## ordered PtGe$_{0.5}$Si$_{0.5}$ (010) (No. 11), film 3.7 angstroms in thickness
PBE results
mean nearest-neighbour distance: 2.452 Å
slab thickness d between the centres of the outermost atoms: 3.026 Å
minimum atomic pair distance r$_{min}$: 2.414 Å

## ZrMoP$_{2}$ (11-20) (No. 187), film 9.9 angstroms in thickness
PBEsol results
mean nearest-neighbour distance: 2.449 Å
slab thickness d between the centres of the outermost atoms: 8.221 Å
minimum atomic pair distance r$_{min}$: 2.361 Å

## CSi3 (R3m), (11-20) surface, 6.6 Å film
PBEsol results
mean nearest-neighbour distance: 1.983 Å
slab thickness d between the centres of the outermost atoms: 6.449 Å
minimum atomic pair distance r$_{min}$: 1.829 Å

## AuGa, (001) thin film, thickness ≈ 9 Å, Zn substituted for the outermost Ga
PBEsol results
mean nearest-neighbour distance: 2.568 Å
thickness d from the bottommost to the topmost atom: 7.942 Å
minimum distance d$_{min}$ from a substitution site to any atom in the rest of the slab: 2.523 Å

## Pb$_{3}$Sn (0001) (No. 194), film 8.5 angstroms in thickness
PBEsol results
mean nearest-neighbour distance: 3.358 Å
slab thickness d between the centres of the outermost atoms: 5.466 Å
minimum atomic pair distance r$_{min}$: 3.321 Å

## Au$_{3}$Bi (100) (No. 59), film 4.6 angstroms in thickness
PBEsol results
mean nearest-neighbour distance: 2.784 Å
slab thickness d between the centres of the outermost atoms: 2.534 Å
minimum atomic pair distance r$_{min}$: 2.749 Å

## Cs2NaBr3 (P-3m1), (11-20) surface, 9.5 Å film
PBEsol results
mean nearest-neighbour distance: 3.191 Å
slab thickness d between the centres of the outermost atoms: 7.773 Å
minimum atomic pair distance r$_{min}$: 2.835 Å

## In$_{3}$Se$_{2}$S (No. 8), atomically thin sheet, 2-layer stack
PBE+D3(BJ) results
mean nearest-neighbour distance: 2.599 Å
thickness d from the bottommost to the topmost atom: 13.73 Å
average interlayer spacing: 8.259 Å